Simulation summary

HSE06 gives a Si vacancy near the interface of Si2N2O on Si(001) (3.5 Å into the Si from interface 1) (remark: one site in one model; a broken-symmetry spin state; this method missed its lab check) a Fermi energy relative to the Si VBM at which charge states +1 and 0 are equally stable of 0.07 eV.

r²SCAN+rVV10 predicts that the reaction Ca-O + HF → Ca-F + H-O of one molecule with one Ca-O bond in a-CaMgSi$_{2}$O$_{6}$ (at one 2.36 Å bond picked as typical, with the attacked Ca bonded to 6 O, and the leaving O to 1 Si, 1 Mg and 1 Ca at angles of 104° and 129° to the bond, in the product) (remark: a learned potential made the glass; other bonds change too; the attacked bond doesn't fully break) has a Bader charge on the attacked Ca atom of 1.65 e, a partial charge (Bader) on the leaving O of -1.53 e, a Bader charge q of the F from the incoming molecule of -0.87 e and a Bader effective charge of the H atom that undergoes transfer of 0.67 e.

PBEsol on HSE06 geometries predicts that Zn on Ga's site next to interstitial H in beta-Ga2O3 (C2/m) (charge +1, spin 1/2, on the Ga site with 4 O at a mean 1.84 Å, about C1 symmetry, nucleus: Zn with 4 O at 1.84 to 2.04 Å, part of the defect, 2.01 Å from the atom with the most spin) (remark: the isotropic part lacks core polarization) has an isotropic part of the zinc-67 hyperfine coupling of -10.6 MHz and a ⁶⁷Zn dipolar hyperfine coupling T (A∥ = a$_{iso}$ + 2T) of -2.35 MHz.

HSE06 on r²SCAN geometries predicts that a Zn atom (bonded to 5 O; 3.56 Å from the defect) at an O vacancy holding one H (charge +1; as H on metal; the missing O was bonded to 3 Ga; nearest metals Ga at 1.9 Å, Ga at 2.0 Å, Ga at 2.3 Å, Ga at 3.4 Å and Ga at 3.4 Å) in amorphous Ga-Zn-O with Ga:Zn = 5:1 (remark: such values missed their lab check; a learned potential made the glass) has a ⁶⁷Zn quadrupole coupling constant (C_Q) of -11.7 MHz.

DD-r²SCAN predicts that O$_{i}$-Ta$_{Hf}$ in ZrHfO$_{4}$ (Pc, no. 7) (ordered phase of the alloy, minimum-energy defect configuration at each q) (remark: not checked against measurements) has a relaxation volume in charge state -1 with the Fermi level at the valence band maximum of 1.9 Å3, a relaxation volume in charge state -1 with the Fermi level at the conduction band minimum of -0.3 Å3, a rate of change of the formation energy with equibiaxial tensile strain in (001), charge -1, Fermi level at the top of the valence band of 110 meV/% and a slope of defect formation energy vs. tensile strain, uniaxial stress along [100], charge -1, Fermi level at the valence band edge of 54 meV/%.

PBE0-D3(BJ)/SMD//B3LYP-D4 with no outer waters gives the aqueous conversion of [MoO(C2O4)(OH)(H2O)2] (distorted octahedral, doublet, ligand bound by 2 carboxyl O) to [MoO(C2O4)(OH)(H2O)] (trigonal bipyramidal, doublet, ligand bound by 2 carboxyl O) (balanced by liquid water; ligand, in any protonation state: oxalate) (remark: not checked against measurements) a standard Gibbs free energy change at 25 °C of 3.0 kJ/mol.

HSE06 gives interstitial hydrogen near the interface between amorphous Al$_{2}$O$_{3}$ and bixbyite In$_{2}$O$_{3}$(001) (2.1 Å inside c-In$_{2}$O$_{3}$ (bixbyite) from interface #1, 1 O neighbours at charge +1, 1 In neighbours at charge -1) (remark: one site in one model; a metastable level; not converged with the cell's size; this method missed its lab check; includes rebonding) a vertical level above valence band of bixbyite In2O3 (charge 0 to -1) of 3.32 eV, a Franck-Condon shift in the final state of the 0 → -1 charge transition of 1.13 eV, a vertical level above valence band of bixbyite In2O3 (charge -1 to 0) of 0.94 eV, a Franck-Condon shift in the final state of the -1 → 0 charge transition of 1.25 eV and a ΔQ between the relaxed geometries of charge states 0 and -1 of 7.5 amu^½ Å.

rev-vdW-DF2 on r²SCAN+rVV10 geometries predicts that the reaction Si-O + HBr → Si-Br + H-O of one molecule with one Si-O bond in amorphous SiO$_{2}$ with one OH group per six Si atoms (Si$_{36}$O$_{75}$H$_{6}$ model) (attack at the Si of one SiO4 unit, 1.59 Å bond taken as typical, leaving O shared by 2 Si with a bridging angle of 172°) (remark: the same calculation in r2SCAN+rVV10 missed its lab check on reaction energies; the glass is a bond-switching model; the attacked bond doesn't fully break) has a reaction energy ΔE referenced to the isolated molecule and the bare glass, negative if favorable of 1.24 eV.

TASK gives interstitial O at the interfaces of SiO$_{2}$ with both polar surfaces of 4H-SiC (3.1 Å into the amorphous SiO2 from interface 1, the Si face, (0001), of 4H-SiC against SiO2, bonded to 1 O + 1 Si at charge 0, bonded to 2 Si at charge -2) (remark: one site in one model; shallow levels aren't counted) a stable charge state at the VBM of 4H-SiC of 0.00 e and a lowest-formation-energy charge state at the 4H-SiC conduction band minimum of -2 e.

LAK ΔSCF on r²SCAN geometries gives a Zr atom (bonded to 6 O at 2.05 to 2.26 Å and 1 F at 2.25 Å; bonded to the added F; 3.0 Å into the orthorhombic Hf0.5Zr0.5O2 from the electrode's outer plane that the polarization points away from) at interstitial F (2.1 Å into the orthorhombic Hf0.5Zr0.5O2 from the electrode's outer plane that the polarization points away from) in a stack of orthorhombic Hf$_{0.5}$Zr$_{0.5}$O$_{2}$ sandwiched between two TiN(111) electrodes with 5.6 extra O/nm² (remark: atoms' shifts narrowly missed their lab check; one small model of the interface; the oxide has a head-to-head domain wall; a final state screened by an electron from the metal, up to 1 eV under the poorly screened one; the oxide's binding energies are probably too high) a ΔE$_{B}$(Zr 3d) relative to ZrF$_{4}$ vapor (solid referred to the Fermi level, vapor to the vacuum level) of -9.00 eV.

rev-vdW-DF2 predicts that RhCl(CO) adsorbed on the Rh(211) surface precovered with 15.0 × 10^14 O atoms/cm² (lateral cell area: 1.07 nm²) (remark: the surface itself rearranges; the layer rearranges into a higher form than its reference, and a lower one may exist; the search may have missed a lower arrangement of the layer) has a net Bader charge of the adsorbate of 0.98 e, an adsorbate-induced work function change of 0.12 eV and a highest harmonic vibrational frequency of the adsorbate of 2088 cm-1.

RPBE predicts that v$_{Co}$-Pt$_{Co}$ in hcp Co (P6$_{3}$/mmc, no. 194) (in the most stable geometry along its diffusion pathway) (remark: a rival form or path lies close; this method missed its lab check) has a minimum principal component of the elastic dipole tensor (positive = expansive) of 1.3 eV, a middle principal value of the elastic dipole tensor P$_{ij}$ (positive = expands the crystal) of 3.8 eV and a maximum eigenvalue of the elastic dipole tensor P$_{ij}$ (positive = expansive) of 4.1 eV.

r²SCAN+rVV10 gives the band of the bend of OH bonded to Si (mixed with the Si-O stretch of OH bonded to Si; motion of the slab's own bonds; 3 modes per cell) at the reacting site before the step O-H* + Hf(OMe)4 → O-Hf(OMe)3* + MeOH on α-cristobalite SiO$_{2}$(101) with a single-silanol density of 4.9 nm⁻² (A$_{cell}$ = 1.6 nm²) (remark: such values missed their lab check in r2SCAN+rVV10) a harmonic wavenumber of the lowest mode in the band of 978 cm-1 and an ω$_{harm}$ (highest mode of the band) of 983 cm-1.

r²SCAN with half a core hole predicts that an O atom (neighbours Zn at 1.83 Å (which has 3 O), Zn at 1.97 Å (5 O), In at 2.04 Å (4 O); 2.59 Å from the defect) at an O vacancy (charge +2; the missing O was bonded to 1 In and 3 Zn; nearest metals Zn at 1.9 Å, Zn at 2.3 Å, Zn at 2.4 Å, In at 2.5 Å and In at 3.3 Å) in amorphous In-Zn-O with In:Zn = 2:1 (1 eV broadening, energies calibrated against the measured ZnO peak) (remark: not checked against measurements; a learned potential made the glass) has a maximum cross-section σ$_{max}$ of the 1st of 4 O K-edge absorption peaks of 0.83 Mb, an absolute height of the 2nd of 4 peaks in the oxygen K-edge absorption spectrum of 1.11 Mb, an O K-edge absorption cross section at the 3rd of 4 peaks of 0.66 Mb and an O K-edge NEXAFS peak height (absolute cross section, 4th of 4 peaks) of 0.43 Mb.

harmonic transition-state theory on optB88-vdW//rev-vdW-DF2 gives SiH$_{3}$CH$_{3}$* → CH$_{3}$* + SiH$_{3}$* on silicon-terminated tetragonal WSi$_{2}$(112) with 8.0 preadsorbed Cl/nm² (lateral cell area: 1.24 nm²) (remark: the same calculation in rev-vdW-DF2 missed its lab check on clean surfaces' barriers; the layer has a lower arrangement that the search missed; the surface itself rearranges; counts from the reactant's rearranged layer; the top may be too high, as its layer is in a higher form than the reactant's; may include a further rebuilding of the surface; only an estimate, as no saddle converged) a base-10 logarithm of the reaction probability per incident gas molecule at 300 °C, if not blocked by the layer of -29.4.

r2SCAN gives a Zn atom (bonded to 4 O; 2.71 Å from the defect) at interstitial H (charge -1; as a hydroxyl; nearest metals Ga at 2.4 Å, In at 2.5 Å, Ga at 2.7 Å, Zn at 2.7 Å and In at 2.7 Å) in amorphous In-Ga-Zn oxide (In:Ga:Zn = 2:1:1) (remark: not checked against measurements; a learned potential made the glass; metals trap two of the electrons, and in HSE06 such forms are almost never as stable as charge +1; includes a lasting rearrangement of the glass; without the cell's charged background, about 0.2 eV higher per unit of positive charge; with the core hole its sign may differ) an initial-state Zn 1s core-level binding energy shift relative to the Zn average in the defect-free film of 0.39 eV and an initial-state Zn 1s core-level binding energy shift relative to the same atom in the defect-free structure of -0.10 eV.

rev-vdW-DF2 gives the reaction H2* → 2 H* on Al/Co-terminated CoAl(110) precovered with 14.3 Al per nm² (lateral cell area: 0.91 nm²) (remark: this method missed its lab check on clean surfaces' barriers) a reverse E$_{a}$ relative to isolated adsorbed products of 1.51 eV and an E$_{TS}$ relative to the gas-phase reactant of 0.61 eV.

TASK on r²SCAN+rVV10 geometries predicts that a zero-bias MIM junction of FE HfO$_{2}$(001) (Pca2_1) with Mo(110) on both sides (8 cation planes thick, bcc Mo strained to fit the film, abrupt single-domain model, polarization counted from cubic fluorite, with 1/2 O removed for each outermost cation at its top interface, polarized toward the top interface) (remark: the same calculation in HSE06 missed its lab check) has a φ$_{Bn}$ at the interface where P points from the electrode into the film of 2.21 eV, an n-type Schottky barrier with polarisation pointing towards the interface of 1.32 eV, a hole barrier Φ$_{h}$ at the interface with negative bound polarization charge of 3.60 eV and a hole barrier height for polarization directed toward the interface of 4.49 eV.

DD-PBE0 on HSE06 geometries gives O$_{i}$-O$_{i}$ in HfO$_{2}$ (Pca2$_{1}$, no. 29) (charge -1, spin 1/2, about C1 symmetry, nucleus: O with 1 O at 2.01 Å and 3 Hf at 2.05 to 2.29 Å, part of the defect, 2.01 Å from the atom with the most spin) (remark: this charge is never the stable one; the electron may be partly the host's own) a ¹⁷O A$_{iso}$ of -83.2 MHz, a ¹⁷O dipolar hyperfine coupling T (A∥ = a$_{iso}$ + 2T) of -61.2 MHz, a quadrupolar coupling constant χ of oxygen-17 of -6.04 MHz and a spin-up minus spin-down electron count in the atom's Voronoi cell of 0.368 electrons.

PBEsol ΔSCF on r²SCAN geometries gives O$_{i}$-Be$_{Si}$ in 4H-SiC (4H polytype, charge -2, on the Si site with 4 C at 1.89 to 1.90 Å, atom: C with 1 O at 1.43 Å and 3 Si at 1.82 to 1.86 Å, 1.4 Å from the defect) (remark: such values missed their lab check) a C 1s core-level shift relative to the same site in the perfect crystal of -0.31 eV and a C 1s core-level binding energy shift relative to the average over C sites in the perfect crystal of -0.34 eV.

r²SCAN+rVV10 gives one H2 molecule in silicon-rich hydrogenated amorphous silicon nitride (SiN:H) with 13% H (modelled as Si52N56H16) (at one cell's bottleneck, in a ring of 9 Si and 5 N atoms, centred 1.3 Å from the nearest atom of the undisturbed glass, closest contact H to H 1.91 Å, at the transition state) (remark: the glass is a bond-switching model) a net Bader charge on the molecule of -0.04 e, a molecular bond length of 0.745 Å, a max. atomic displ. (host atoms) of 1.26 Å and a glass strain energy of 0.45 eV.

PBEsol + Kubo-Greenwood gives Sn randomly substituted for Al in Al$_{2}$Cu (I4/mcm, no. 140) (11.9 defects per 100 lattice sites, i.e. 18% of the Al sublattice, static lattice, directionally averaged) a residual (zero-temperature) resistivity of 5.8 micro-ohm cm and a ρ$_{res}$/c (c = defect concentration) of 0.49 μΩ cm per % of sites.

HSE06 on r²SCAN geometries predicts that MgZnO2 (Pmc21) with Ge on 12.5% of the Mg sites (2.6×10²¹ cm⁻³) (ordered alloy, periodic array of neutral dopants, at the undoped r2SCAN lattice, no spin-orbit coupling) (remark: not checked against measurements; the host is distorted throughout the cell; the valence band edge is ill-defined) has a theoretical Ge s gap-level centroid, E − E$_{VBM}$ of 1.78 eV, a theoretical germanium s gap-level bottom, from the VBM of 1.67 eV, a theoretical top of the germanium s level in the band gap relative to the valence band maximum of 1.85 eV, a filling of the Ge s level in the gap of 100 % and a Ge site projection of the Ge s impurity level in the gap of 35 %.

HISS gives a vacant Ge site near the interface between a pseudomorphic Si$_{0.5}$Ge$_{0.5}$ layer and its Si(001) substrate (2.1 Å deep in Si$_{0.5}$Ge$_{0.5}$, measured from interface 1, 4-fold coordinated by Si) (remark: one site in one model; shallow levels aren't counted; a nearby site is lower; a lower state of another sort isn't counted) a stable charge state at the VBM of Si$_{0.5}$Ge$_{0.5}$ of 0.00 e and a most stable defect charge when the Fermi energy is at the bottom of the Si$_{0.5}$Ge$_{0.5}$ conduction band of -2 e.